Compound  Symmetry  System  Theory  Remark  Result
molybdenum (Mo)  Im3̄m  decohesion at a (100) layer of sulfur atoms substituting for molybdenum, S coverage 2.52 atoms nm⁻² or 1 per 4 primitive 1×1 cells, no net cell charge, cleavage through a 1.58 Å interlayer gap  r2SCAN  r2SCAN probably overstates the clean faces' magnetism  unrelaxed separation energy at an opening displacement of 2.2 Å 5.396 J/m2; unrelaxed cleavage energy at full separation 6.359 J/m2
osmium (Os)  P6₃/mmc  cleavage along the (0001) plane, interlayer spacing 2.16 Å at the cleavage plane  r2SCAN  -  unrelaxed separation energy at an opening displacement of 0.15 Å 0.267 J/m2; unrelaxed separation energy at an opening displacement of 0.3 Å 0.871 J/m2; unrelaxed separation energy at an opening displacement of 0.45 Å 1.593 J/m2; unrelaxed separation energy at an opening displacement of 0.6 Å 2.321 J/m2; unrelaxed separation energy at an opening displacement of 0.8 Å 3.221 J/m2; unrelaxed separation energy at an opening displacement of 1.05 Å 4.177 J/m2